Computed values

Ge-Si hydrolysis step in acidic wet etching of SiGe (modeled by the Ge(SiH$_{3}$)(OH)$_{2}$-SiH$_{3}$ cluster) with aqueous H$_{3}$O⁺, with 3 extra water molecules treated explicitly, 1 mol L⁻¹ etchant, direct pathway involving no adduct by PBE0-D3(BJ)/SMD//B3LYP-D4 (remark: this method missed its lab check; probably too high, as the hydronium must stay beside the bond; ωB97M-V's barriers for Ge and SiGe are far above those from measured etch rates) -> ΔG‡(25 °C, largest rise from reactants or any earlier minimum) 185.3 kJ mol⁻¹, decadic logarithm of the Eyring–Polanyi rate per bond in s⁻¹ at 25 °C with etchant at 1 mol dm⁻³ -19.7
aqueous-phase Ge–H hydrolysis of Ge(OH)$_{3}$-H by H2O, extra explicit H2O: 3, medium: pure water, mechanism: direct with no adduct, not the lowest path found by ωB97M-V/C-PCM//B3LYP-D4 (remark: this method missed its lab check; ωB97M-V's barriers for Ge and SiGe are far above those from measured etch rates) -> ΔG‡(25 °C, largest rise from reactants or any earlier minimum) 147.0 kJ mol⁻¹
aqueous-phase reaction of H2O with Si(OH)$_{3}$-SiH$_{3}$ (Si cluster model) that breaks the Si-Si bond, associative pathway in pure water, 3 extra explicit H2O by DLPNO-CCSD(T)/CBS//B3LYP-D4 plus ωB97M-V/SMD solvation (remark: this method missed its lab check) -> ΔG‡(25 °C, largest rise from reactants or any earlier minimum) 111.8 kJ mol⁻¹, log10 of the Eyring rate constant per bond (s⁻¹) in pure water at 25 °C -6.8
Ge–Si bond oxidation by aqueous H$_{2}$O$_{2}$/HCl in the Ge(SiH$_{3}$)(OH)$_{2}$-SiH$_{3}$ cluster model of SiGe, nonconcerted oxidation, 3 additional explicit H₂O, 1 M preformed etchant complex by PBE0-D3(BJ)/SMD//B3LYP-D4 (remark: this method missed its lab check; ωB97M-V's barriers for Ge and SiGe are far above those from measured etch rates) -> ΔG‡(25 °C, largest rise from reactants or any earlier minimum) 84.1 kJ mol⁻¹, log10 of the Eyring rate constant per bond (s⁻¹) at 25 °C and 1 M preassociated etchant -1.9
HF-promoted aqueous Si–Cl hydrolysis in SiH$_{2}$(SiH$_{3}$)–Cl (a model cluster for Si after halogen etching), explicit solvation by 3 further H2O, 1 mol dm⁻³ etchant, direct mechanism involving no adduct, as an alternative to the lowest route found by ωB97M-V/SMD//B3LYP-D4 (remark: this method missed its lab check) -> ΔG‡(25 °C, largest rise from reactants or any earlier minimum) 47.4 kJ mol⁻¹
Si–O bond cleavage in Si(OH)$_{3}$-OHf(OH)$_{3}$ (hafnium silicate cluster model) by HF with H$_{3}$O⁺ in aqueous solution, explicit solvation by 3 extra waters, 1 molar etchant in preassociated form, associative channel, distinct from the lowest channel identified by PBE0-D3(BJ)/SMD//B3LYP-D4 (remark: this method missed its lab check; the metal has fewer neighbors than in many solids, so may react far more easily than its film; the metal may hold too few waters; forms with a further bridge, which can be much lower, were left out) -> ΔG‡(25 °C, largest rise from reactants or any earlier minimum) 75.1 kJ mol⁻¹
the aqueous oxidation of the Ge-H bond of Ge(SiH3)2F-H (a cluster model of SiGe) by peracetic acid, 3 further explicit waters, etchant at 1 mol/L, an alternative to the lowest path found, one-step oxidation by PBE0-D3(BJ)/SMD//B3LYP-D4 (remark: this method missed its lab check; ωB97M-V's barriers for Ge and SiGe are far above those from measured etch rates) -> ΔG‡(25 °C, largest rise from reactants or any earlier minimum) 102.2 kJ mol⁻¹
aqueous cleavage of the Si-Si bond of SiH2(OH)-SiH2PH2 (a cluster model of phosphorus-doped silicon) by water, in pure water, 3 extra waters treated explicitly, associative pathway other than the most favorable one found by DLPNO-CCSD(T)/CBS//B3LYP-D4 plus ωB97M-V/SMD solvation (remark: this method missed its lab check) -> ΔG‡(25 °C, largest rise from reactants or any earlier minimum) 113.3 kJ mol⁻¹
the aqueous cleavage of the Si-Cl bond of Si(OSiH3)2(OH)-Cl (a cluster model of SiO2 with leftover Cl) by F⁻, 3 further explicit waters, etchant at 1 mol/L, an alternative to the lowest path found, direct path with no adduct by LC-ωPBE-D3(BJ)/SMD//B3LYP-D4 (remark: this method missed its lab check) -> ΔG‡(25 °C, largest rise from reactants or any earlier minimum) 46.3 kJ mol⁻¹
aqueous cleavage of the Si-O bond of Si(OH)3-OH by water (helped by H3PO4), 3 added explicit waters, c(etchant) = 1 mol/L, associative path instead of the lowest path located by PBE0-D3(BJ)/SMD//B3LYP-D4 (remark: this method missed its lab check) -> ΔG‡(25 °C, largest rise from reactants or any earlier minimum) 75.7 kJ mol⁻¹
Ge–H bond-breaking reaction of GeH$_{3}$-H with HF in water, 3 added explicit waters, c(etchant) = 1 mol/L, associative path instead of the lowest path located by ωB97M-V/SMD//B3LYP-D4 (remark: this method missed its lab check; ωB97M-V's barriers for Ge and SiGe are far above those from measured etch rates) -> ΔG‡(25 °C, largest rise from reactants or any earlier minimum) 146.5 kJ mol⁻¹
H$_{2}$PO$_{4}$⁻-mediated hydrolysis of the Si–O linkage in the SiO$_{2}$ model compound SiF$_{3}$-OSi(OH)$_{3}$ under aqueous conditions, 1 M etchant, 3 more waters treated explicitly, associative channel by LC-ωPBE-D3(BJ)/SMD//B3LYP-D4 (remark: this method missed its lab check; a lower path may exist) -> ΔG‡(25 °C, largest rise from reactants or any earlier minimum) 48.7 kJ mol⁻¹, decadic logarithm of the Eyring–Polanyi rate per bond in s⁻¹ at 25 °C with etchant at 1 mol dm⁻³ 4.3
the aqueous cleavage of the Si-O bond of SiH-O at a corner of the cage Si4O6, whose other corners bear H (a cluster model of hydrogen silsesquioxane) by acid hydrolysis with H3O⁺, 3 further explicit waters, etchant at 1 mol/L, associative path by PBE0-D3(BJ)/SMD//B3LYP-D4 (remark: this method missed its lab check; probably too high, as the hydronium must stay beside the bond) -> ΔG‡(25 °C, largest rise from reactants or any earlier minimum) 64.0 kJ mol⁻¹, decadic logarithm of the Eyring–Polanyi rate per bond in s⁻¹ at 25 °C with etchant at 1 mol dm⁻³ 1.6
aqueous-phase Si–N bond breaking by HF in silicon nitride modeled by the Si(NH$_{2}$)F$_{2}$-NHSiH$_{3}$ cluster, 3 added explicit waters, c(etchant) = 1 mol/L, associative path instead of the lowest path located by PBE0-D3(BJ)/SMD//B3LYP-D4 (remark: this method missed its lab check; ωB97M-V's Si-N barriers are far below those from measured etch rates) -> ΔG‡(25 °C, largest rise from reactants or any earlier minimum) 40.8 kJ mol⁻¹
aqueous cleavage of the Si-O bond of Si(OH)-O at a corner of the cube Si8O12, whose other corners bear H (a cluster model of SiO2) by water, in pure water, 3 extra waters treated explicitly, associative pathway other than the most favorable one found by PBE0-D3(BJ)/SMD//B3LYP-D4 (remark: this method missed its lab check) -> ΔG‡(25 °C, largest rise from reactants or any earlier minimum) 100.5 kJ mol⁻¹
F⁻-induced Si–O bond scission in the SiO$_{2}$ model cluster Si(OH)$_{3}$-OSiF$_{3}$ in water, 1 M etchant, 3 more waters treated explicitly, associative channel by ωB97M-V/SMD//B3LYP-D4 (remark: this method missed its lab check) -> ΔG‡(25 °C, largest rise from reactants or any earlier minimum) 24.4 kJ mol⁻¹, decadic logarithm of the Eyring–Polanyi rate per bond in s⁻¹ at 25 °C with etchant at 1 mol dm⁻³ 8.5, log10 of the bimolecular Eyring rate constant per bond (L mol⁻¹ s⁻¹, 25 °C, dilute limit) 8.5
HF-induced splitting of Si(OSiH$_{3}$)$_{2}$Cl-OSiH$_{3}$ (SiO$_{2}$ model cluster) at its Si–O bond under aqueous conditions, 1 M etchant, 3 more waters treated explicitly, associative channel by r2SCAN-D4/SMD//B3LYP-D4 (remark: this method missed its lab check) -> ΔG‡(25 °C, largest rise from reactants or any earlier minimum) 53.7 kJ mol⁻¹, decadic logarithm of the Eyring–Polanyi rate per bond in s⁻¹ at 25 °C with etchant at 1 mol dm⁻³ 3.4
F⁻-induced Si–Ge bond scission in the SiGe model cluster SiHF$_{2}$-GeH$_{3}$ in water, 1 M etchant, 3 more waters treated explicitly, associative channel by PBE0-D3(BJ)/SMD//B3LYP-D4 (remark: this method missed its lab check; ωB97M-V's barriers for Ge and SiGe are far above those from measured etch rates) -> ΔG‡(25 °C, largest rise from reactants or any earlier minimum) 48.0 kJ mol⁻¹, decadic logarithm of the Eyring–Polanyi rate per bond in s⁻¹ at 25 °C with etchant at 1 mol dm⁻³ 4.4
GeH(GeH$_{3}$)(SiH$_{3}$)-GeH$_{3}$ + HF reaction in water (Ge-Ge cleavage, SiGe cluster model), with 3 extra water molecules treated explicitly, 1 mol L⁻¹ etchant, direct pathway involving no adduct by ωB97M-V/C-PCM//B3LYP-D4 (remark: this method missed its lab check; ωB97M-V's barriers for Ge and SiGe are far above those from measured etch rates) -> ΔG‡(25 °C, largest rise from reactants or any earlier minimum) 177.8 kJ mol⁻¹, decadic logarithm of the Eyring–Polanyi rate per bond in s⁻¹ at 25 °C with etchant at 1 mol dm⁻³ -18.4
F⁻-induced Y–O bond scission in the Y$_{2}$O$_{3}$ model cluster YF$_{2}$(H$_{2}$O)-OY(OH)$_{2}$(H$_{2}$O) in water, 3 additional explicit water molecules, 1 M etchant, alternative to the lowest pathway found, incoming group binds to the metal first by ωB97M-V/C-PCM//B3LYP-D4 (remark: this method missed its lab check; the metal has fewer neighbors than in many solids, so may react far more easily than its film; the metal may hold too few waters; ωB97M-V's barriers on metals are below measured ones; forms with a further bridge, which can be much lower, were left out) -> ΔG‡(25 °C, largest rise from reactants or any earlier minimum) 61.8 kJ mol⁻¹
HF-induced splitting of Si(OH)$_{2}$F-OSiH$_{3}$ (SiO$_{2}$ model cluster) at its Si–O bond under aqueous conditions, no further explicit waters, etchant at 1 mol/L, associative path by ωB97M-V/SMD//B3LYP-D4 (remark: this method missed its lab check) -> ΔG‡(25 °C, largest rise from reactants or any earlier minimum) 94.5 kJ mol⁻¹, decadic logarithm of the Eyring–Polanyi rate per bond in s⁻¹ at 25 °C with etchant at 1 mol dm⁻³ -3.8, log10 of the bimolecular Eyring rate constant per bond (L mol⁻¹ s⁻¹, 25 °C, dilute limit) -3.8
rupture of the Si–N linkage upon OH⁻ attack on Si(NH$_{2}$)$_{2}$F–NH$_{2}$ (a molecular model of silicon nitride) in aqueous media, 1 M etchant, 3 more waters treated explicitly, associative channel by PBE0-D3(BJ)/SMD//B3LYP-D4 (remark: this method missed its lab check; ωB97M-V's Si-N barriers are far below those from measured etch rates) -> ΔG‡(25 °C, largest rise from reactants or any earlier minimum) 64.2 kJ mol⁻¹, decadic logarithm of the Eyring–Polanyi rate per bond in s⁻¹ at 25 °C with etchant at 1 mol dm⁻³ 1.6
Si–N bond cleavage by HF$_{2}$⁻ at Si(OH)$_{2}$-NH in the Si(OH)$_{2}$NH(SiH$_{2}$NH) ring (silicon nitride cluster model) in aqueous solution, explicit solvation by 3 further H2O, 1 mol dm⁻³ etchant, direct mechanism involving no adduct, as an alternative to the lowest route found by LC-ωPBE-D3(BJ)/SMD//B3LYP-D4 (remark: this method missed its lab check; ωB97M-V's Si-N barriers are far below those from measured etch rates) -> ΔG‡(25 °C, largest rise from reactants or any earlier minimum) 47.5 kJ mol⁻¹
the aqueous oxidation of the Ge-H bond of GeH(GeH3)2-H (a cluster model of germanium) by H2O2, 4 further explicit waters, etchant at 1 mol/L, one-step oxidation by LC-ωPBE-D3(BJ)/SMD//B3LYP-D4 (remark: this method missed its lab check; B3LYP-D4 and ωB97M-V disagree, so the saddle may be misplaced; ωB97M-V's barriers for Ge and SiGe are far above those from measured etch rates) -> ΔG‡(25 °C, largest rise from reactants or any earlier minimum) 179.3 kJ mol⁻¹, decadic logarithm of the Eyring–Polanyi rate per bond in s⁻¹ at 25 °C with etchant at 1 mol dm⁻³ -18.6